{"formula": "bare NiSi(010), in the setting Pnma, whose b is the shortest axis", "case": "Si atom (in Cl4Si2; bonded to 2 Cl and Si, and to Si of the surface) of reacted Si2Cl6 (split into Cl4Si2 (on Ni and Si) and 2 × Cl (on Si)), coverage 0.89 per nm²", "xc": "r²SCAN on r²SCAN+rVV10 geometries", "remark": "the thin slab distorts; the surface is metastable, as it has a lower form; other products may be lower", "Bader charge of Si (ground state) [e]": 0.97, "Bader charge of Si (with the core hole, counting its charge) [e]": 0.22, "adsorbate's gain of Bader electrons with the core hole (which overstates the charge transfer)": 1.10}
{"formula": "alpha-quartz silicon(IV) oxide", "sg": "P3₂21, trigonal", "case": "Al-F pair (Al_Si–F_O), charge -1, spin 1/2, about C1 symmetry, nucleus: Si with 3 O at 1.63 to 1.65 Å, with the most spin", "xc": "HSE", "remark": "this charge is never the stable one; the isotropic part lacks core polarization", "principal ²⁹Si hyperfine value (smallest in size) [MHz]": -1177, "principal ²⁹Si hyperfine value (middle in size) [MHz]": -1182, "principal ²⁹Si hyperfine value (largest in size) [MHz]": -1331}
{"formula": "an adlayer of atomic Cl on Mo(110)", "case": "1.12 nm² cell", "xc": "RPBE//rev-vdW-DF2", "mean formation energy per adsorbate (0.9 per nm², against Cl2(g)) [eV]": -2.54, "mean formation energy per adsorbate (3.6 per nm², against Cl2(g)) [eV]": -2.58, "mean formation energy per adsorbate (5.3 per nm², against Cl2(g)) [eV]": -2.52, "mean formation energy per adsorbate (7.1 per nm², against Cl2(g)) [eV]": -2.41, "mean formation energy per adsorbate (8.0 per nm², against Cl2(g)) [eV]": -2.30, "mean formation energy per adsorbate (8.9 per nm², against Cl2(g)) [eV]": -2.19}
{"formula": "a-Ta₂O₅ slab with 4.7 surface OH per nm²", "case": "reaction O-H* + HfCl4 → O-HfCl3* + HCl at a full inhibitor layer of trimethoxy(propyl)silane (bound by Si(nPr)(OMe)3 + H* → SiC5H13O2* + CH4O; 1.6 per nm²), less one molecule per cell,, surface cell area 1.27 nm², p = 10 Pa", "xc": "transition-state theory on r²SCAN+rVV10", "remark": "not checked against measurements; one patch of a glass that a learned potential made; the slab has a lower form; with estimated vibrations", "log10 of the net rate per site in s⁻¹, ignoring competing reactions (150 °C)": 4.1, "log10 of the net rate per site in s⁻¹, ignoring competing reactions (250 °C)": 4.1, "log10 of the net rate per site in s⁻¹, ignoring competing reactions (350 °C)": 4.1}
{"formula": "Al2O3", "sg": "R-3c", "case": "corundum-type structure, in compression along [0001], other stresses relaxed", "xc": "r²SCAN", "lowest phonon frequency (over a small supercell's wavevectors without the translations, negative if imaginary, at 20% compressive strain) [THz]": 7.06, "lowest phonon frequency (over a small supercell's wavevectors without the translations, negative if imaginary, at 22% compressive strain) [THz]": 6.43}
{"formula": "gas-phase electron-impact dissociative ionization Ir(CO)(PH₃) + e⁻ → PH₃⁺ + Ir(CO) + 2e⁻", "xc": "CCSD(T)//ωB97X-D3(BJ)", "remark": "not checked against measurements", "thermochemical threshold energy at 0 K [eV]": 11.58}
{"formula": "isolated Ru adatom on Cu(111) whose top layer contains W at a fraction of 1/4", "xc": "GGA-PBEsol", "remark": "the added element's arrangement is assumed", "distance to the nearest Cu atom (at the easiest hop's saddle) [Å]": 2.30, "height above the clean surface's outermost atom (at the easiest hop's saddle) [Å]": 1.43, "Bader charge (at the easiest hop's saddle) [e]": -0.25, "magnitude of its Hirshfeld spin moment (at the easiest hop's saddle) [μB]": 0.14}
{"formula": "bond scission in a free Co(NH₂)₂ molecule to form Co(NH₂) and NH₂", "xc": "ωB97M-V//ωB97X-D3(BJ)", "remark": "not checked against measurements; spin-contaminated", "bond dissociation energy at 0 K [eV]": 3.46}
{"formula": "otherwise H-terminated Si(001)-(2×1)", "case": "reaction SiH2CH3* + H* → SiH2* + CH4(g) (elimination from an adsorbed fragment; the group's CH3 leaves with the other site's H) at neighbouring atoms of two dimers in one row (Si-SiH2CH3 and Si-H), 2.36 nm² simulation cell", "xc": "HSE06-D3(BJ)//r²SCAN+rVV10", "remark": "not checked against measurements", "activation barrier [eV]": 2.82}
{"formula": "CH₂NCH adsorption on Ru/Si-terminated CsCl-type RuSi(110)", "xc": "optB88-vdW//rev-vdW-DF2", "remark": "the same calculation in rev-vdW-DF2 missed its lab check", "formation energy (against CH4(g), NH3(g) and H2(g)) [eV]": 3.04}
{"formula": "low-density a-InGaZnO₄ model with ρ = 5.53 g·cm⁻³", "case": "Zn atom (neighbours O at 1.86, 1.92, 2.08 and 2.09 Å; nearest metal Zn at 2.89 Å; 2.42 Å from the defect) at interstitial H (charge +1; as a hydroxyl; nearest metals Zn at 2.4 Å, Zn at 2.4 Å, Zn at 2.4 Å, Ga at 2.4 Å and In at 2.7 Å)", "xc": "r²SCAN ΔSCF", "remark": "not checked against measurements; a learned potential made the glass; without the cell's charged background, about 0.2 eV higher per unit of positive charge", "core-level Zn 2p binding-energy shift (relative to its element's mean in the defect-free film) [eV]": 0.28}
{"formula": "bare MgO(100)", "case": "surface O atom (bonded to 5 Mg, and to Zn of the adsorbate; 0.1 Å above the adsorbate-free surface's top heavy atom) beside intact adsorbed ZnEt2, coverage 0.71 per nm²", "xc": "r²SCAN+rVV10", "shortest bond length O-Mg [Å]": 2.13, "longest bond length O-Mg [Å]": 2.20, "bond length O-Zn (to the adsorbate) [Å]": 2.12}
{"formula": "gas-phase dissociative electron attachment e⁻ + GaMe2Cl → GaMe2⁻ + Cl", "xc": "ωB97M-V//ωB97X-D3(BJ)", "remark": "not checked against measurements", "thermochemical threshold energy at 0 K [eV]": 3.74}
{"formula": "SiO₂/Si(001) (model 3)", "case": "O atom (bonded to 2 Si at 1.62 to 1.68 Å with an angle of 118°; 3.7 Å from the defect's centre; 0.5 Å into the Si from the interface) at a Si dangling bond (backed by three Si, a centre of the Pb family) with added F (charge 0; 0.5 Å into the Si from the interface) in a stack", "xc": "HSE", "remark": "one small model of the interface", "intrinsic-atomic-orbital (IAO) charge of O (ground state) [e]": -0.88}
{"formula": "F₂ adsorbed on the β-Si₃N₄(0001) surface bearing 6.0 F and 6.0 NH groups per nm²", "case": "coverage 0.67 per nm², reacted: split into F (on N) and F (on Si), 1 F-F bond opened", "xc": "r²SCAN+rVV10", "remark": "not checked against measurements; other products may be lower", "reactive adsorption energy from the gas (negative if exothermic) [eV]": -2.37}
{"formula": "Mg₂Ir₅ZnB₂", "sg": "P4/mbm, tetragonal", "case": "r2SCAN lattice parameters and atomic positions", "xc": "HSE06 + Boltzmann transport with a constant mean free path", "remark": "the same calculation in r2SCAN missed its lab check; a component's sign depends on the scattering that is assumed; so anisotropic that a polycrystal's value can lie far from the mean", "ordinary weak-field Hall coefficient at 295 K (negative if electron-like) (field along a) [×10⁻¹⁰ m³/C]": 2.50, "ordinary weak-field Hall coefficient at 295 K (negative if electron-like) (field along c) [×10⁻¹⁰ m³/C]": -2.40, "ordinary weak-field Hall coefficient at 295 K (negative if electron-like) (averaged over directions) [×10⁻¹⁰ m³/C]": 0.870}
{"formula": "monoclinic HfO₂(1̄11) hydroxylated to 2.3 bridged and 2.3 terminal OH groups/nm²", "case": "Cl atom (bonded to Hf of the surface; accepting an H bond from O) of reacted ZrCl4 (split into Cl3Zr (on Hf and O) and Cl (on Hf)), θ = 0.76 nm⁻²", "xc": "PBEsol ΔSCF on r²SCAN+rVV10 geometries", "remark": "its lab check passed, but had no case like this; other products may be lower", "core-level Cl 2p3/2 binding energy (from the vacuum level of the adsorbate-free surface, calibrated to one measured line) [eV]": 202.68}
{"formula": "CoSi₂ (cobalt disilicide)", "sg": "Fm3̄m, cubic", "case": "Ta-for-Si substitution, chemical-potential range limited by precipitation of the pure elements or by vacancies forming spontaneously, without other compounds as competing phases", "xc": "r²SCAN", "remark": "not checked against measurements", "solution energy (Co-rich, Ta from bulk Ta) [eV]": -0.04, "solution energy (Si-rich, Ta from bulk Ta) [eV]": 0.58}
{"formula": "reaction V(O)H₃(g) → V(O)H₂(g) + H(g)", "xc": "ωB97M-V//ωB97X-D3(BJ)", "remark": "not checked against measurements", "bond dissociation energy at 0 K [eV]": 2.03}
{"formula": "perovskite modification of KTaO₃", "case": "biaxially strained (001) film, ε = +3%, Amm2 structure, pseudocubic axes apc ≤ bpc", "xc": "LDA", "remark": "the same calculation in r2SCAN+rVV10 missed its lab check; the cell is polar, so this may be a frozen ferroelectric's response; r2SCAN+rVV10 missed a lab check of how strain shifts anatase's soft mode; the soft mode is very sensitive to the pseudopotentials", "soft-mode frequency along a [cm-1]": 204, "soft-mode frequency along b [cm-1]": 204, "soft-mode frequency along c [cm-1]": 232, "soft-mode share of the ionic permittivity along a": 0.42, "soft-mode share of the ionic permittivity along b": 0.42, "soft-mode share of the ionic permittivity along c": 0.87}
{"formula": "a 5-atom Al cluster on bare ZrN(100)", "case": "lowest flat-lying form", "xc": "r²SCAN+rVV10", "shortest Al-Al distance within the cluster [Å]": 3.02, "shortest distance to a surface N atom [Å]": 1.99, "net Bader charge on the cluster [e]": 0.96, "net Hirshfeld spin moment on the cluster [μB]": 0.0, "adhesion energy against the free cluster frozen in this shape (positive if bound) [eV]": 12.15}
{"formula": "intermediate in the aqueous cleavage of the Si-Si bond of Si(OH)3-SiH3 (a cluster model of silicon) by HF2⁻", "case": "4 further explicit waters, etchant at 1 mol/L, associative path; at this point: adduct", "xc": "ωB97M-V/SMD//B3LYP-D4", "Si-Si Wiberg bond order (bond to the leaving group)": 0.87, "intrinsic atomic orbital charge on the central Si [e]": 1.56, "intrinsic atomic orbital charge on the leaving Si [e]": 0.25, "Si-F Wiberg bond order (new bond)": 0.45}
{"formula": "diamond-cubic germanium", "case": "Ta substitutional, total magnetization (μB): 1 for q = 0, 2 for q = -1", "xc": "HISS", "remark": "this method missed its lab check", "transition level above valence band (0/-1) [eV]": 0.48, "transition level below conduction band (0/-1) [eV]": 0.58}
{"formula": "wurtzite GaN", "sg": "P63mc", "case": "As on N's site next to B on Ga's site, in its lowest form at each charge", "xc": "DD-r²SCAN", "remark": "not checked against measurements", "transition level above valence band (+1/0) [eV]": 0.86, "pressure coefficient of the transition level's height above the valence band (+1/0) [meV/GPa]": -3, "pressure coefficient of the transition level's depth below the conduction band (+1/0) [meV/GPa]": 41}